A neutral N interstitial in SrRh2Ga2 in I4/mmm (25-atom cell, from the pure elements) was studied in r2SCAN meta-GGA, where its formation energy equals 0.45 eV. Within r2SCAN meta-GGA, a neutral carbon-site vacancy (site 1 of 2) in Zr6C3O2 in C2/m (33 atoms per supercell, pure elements as reference) is found to have a formation energy of 3.06 eV. A neutral P-on-As antisite (site 3 of 4) in In7PAs4Sb2 in P1 (28-atom cell, from the pure elements) was studied in r2SCAN+SOC (remark: doubtful: it includes the strain energy of another functional's geometry), where its formation energy equals 0.11 eV. Within r2SCAN+rVV10, a neutral selenium-site vacancy (site 3 of 4) in WMoSe4 in R3m (24 atoms per supercell, pure elements as reference) is found to have a formation energy of 3.22 eV. A neutral antimony-site vacancy (site 2 of 4) in In3AsSb2 in P3m1 (36 atoms per supercell, pure elements as reference) was studied in r2SCAN meta-GGA (remark: doubtful), where its formation energy equals 2.40 eV. Within DFT (PBEsol), a neutral zirconium-site vacancy in Zr2CoNi9 in P4/mmm (48 atoms per supercell, pure elements as reference) is found to have a formation energy of 3.71 eV. A neutral niobium-site vacancy in AlNbO4 in F-43m (24 atoms per supercell, pure elements as reference) was studied in r2SCAN meta-GGA, where its formation energy equals 20.28 eV. A neutral Zn vacancy (site 2 of 2) in Mg2CdZnS4 in P3m1 (48-atom cell, from the pure elements) was studied in DFT (PBEsol), where its formation energy equals 4.30 eV. Within r2SCAN+D3(BJ), a neutral sulfur-on-antimony antisite (site 2 of 2) in Bi2Sb2STe5 in Cm (30 atoms per supercell, pure elements as reference) is found to have a formation energy of 1.57 eV. A neutral gallium-on-aluminum antisite in MgZnGa2Al2O8 in Imm2 (28 atoms per supercell, pure elements as reference) was studied in r2SCAN meta-GGA, where its formation energy equals 3.18 eV. A neutral selenium-site vacancy in RbMnSe2 in I-4m2 (36 atoms per supercell, pure elements as reference) was studied in r2SCAN meta-GGA, where its formation energy equals 0.94 eV. A neutral gallium-on-molybdenum antisite in HfMoGa6 in P4/mmm (32 atoms per supercell, pure elements as reference) was studied in r2SCAN+SOC, where its formation energy equals 1.56 eV. A neutral Zn vacancy in ZnCo2O4 in Fd-3m (28-atom cell, from the pure elements) was studied in r2SCAN+rVV10 (remark: doubtful: it includes the strain energy of another functional's geometry), where its formation energy equals 4.75 eV. Within r2SCAN+SOC, a neutral indium-site vacancy in ScCo2In in P4/mmm (32 atoms per supercell, pure elements as reference) is found to have a formation energy of 3.56 eV. A neutral nitrogen-site vacancy (site 3 of 7) in Sc4GaAl2N7 in Cm (28 atoms per supercell, pure elements as reference) was studied in r2SCAN meta-GGA, where its formation energy equals 3.36 eV. Within DFT-LDA, a neutral H interstitial in La6Rh2CoPt in R3 (30-atom cell, from the pure elements) (remark: doubtful: it includes the strain energy of another functional's geometry) is found to have a formation energy of -0.74 eV. Within SOGGA, neutral boron at an interstitial site in LaRhNiSnAs in P4/nmm (30 atoms per supercell, pure elements as reference) (remark: doubtful: it includes the strain energy of another functional's geometry) is found to have a formation energy of 1.05 eV. Within DFT-LDA, a neutral oxygen-site vacancy in a sheet of H3OBr (35 atoms per supercell, pure elements as reference) (remark: doubtful: it includes the strain energy of another functional's geometry) is found to have a formation energy of 5.00 eV. A neutral Si vacancy (site 1 of 7) in Ge5Si7C4 in P1 (32-atom cell, from the pure elements) was studied in DFT-LDA (remark: doubtful: it includes the strain energy of another functional's geometry), where its formation energy equals 0.86 eV. A neutral copper-on-scandium antisite in ScNi4Cu in F-43m (24 atoms per supercell, pure elements as reference) was studied in OFR2, where its formation energy equals 3.17 eV. A neutral calcium-site vacancy in Ca2ScPt4Si3 in C222 (30 atoms per supercell, pure elements as reference) was studied in MACE-MPA-0 (machine-learned potential), where its formation energy equals 2.91 eV. Within HSE06 hybrid DFT, a neutral Ti vacancy (14-fold site) in Ti5Ge3 in Fmmm (32-atom cell, Ti-rich) (remark: doubtful: it includes the strain energy of another functional's geometry) is found to have a formation energy of 2.46 eV. Within HSE06 hybrid DFT, a neutral tin-site vacancy (site 2 of 3) in Sn3Ge8C3 in Cm (42 atoms per supercell, pure elements as reference) (remark: doubtful: it includes the strain energy of another functional's geometry) is found to have a formation energy of 1.44 eV. Within r2SCAN+rVV10, a neutral copper-site vacancy in NbCo4Cu in F-43m (24 atoms per supercell, pure elements as reference) is found to have a formation energy of 2.02 eV. A neutral gallium-site vacancy (next to 3 As and 1 Sb) in In2Ga4As5Sb in C2 (24 atoms per supercell, pure elements as reference) was studied in SOGGA (remark: doubtful: it includes the strain energy of another functional's geometry), where its formation energy equals 2.33 eV. Within vdW-DF-cx, a neutral germanium-on-gallium antisite in ZnGa2GeO6 in P-3m1 (40 atoms per supercell, pure elements as reference) (remark: doubtful: it includes the strain energy of another functional's geometry) is found to have a formation energy of 1.79 eV. Within DFT-LDA, a neutral oxygen-site vacancy in Cu6SnO8 in Fm-3m (30 atoms per supercell, pure elements as reference) (remark: doubtful: it includes the strain energy of another functional's geometry) is found to have a formation energy of 2.65 eV. Within r2SCAN+rVV10, a neutral H interstitial in RuCu4Al5 in Cm (30-atom cell, from the pure elements) is found to have a formation energy of 0.05 eV. Within HSE06 hybrid DFT, a neutral ruthenium-site vacancy in Nb6RuIn in Pm-3 (32 atoms per supercell, pure elements as reference) (remark: doubtful: it includes the strain energy of another functional's geometry) is found to have a formation energy of 5.04 eV. Within r2SCAN meta-GGA, a neutral yttrium-site vacancy (site 1 of 2) in Y2ZnGa3 in P3m1 (24 atoms per supercell, pure elements as reference) is found to have a formation energy of 2.62 eV. Within r2SCAN meta-GGA, a neutral phosphorus-on-arsenic antisite in Al5P4As in Cm (50 atoms per supercell, pure elements as reference) is found to have a formation energy of -0.25 eV. Within vdW-DF, a neutral F vacancy in AuAgF6 in P312 (24-atom cell, from the pure elements) (remark: doubtful: it includes the strain energy of another functional's geometry) is found to have a formation energy of 1.14 eV.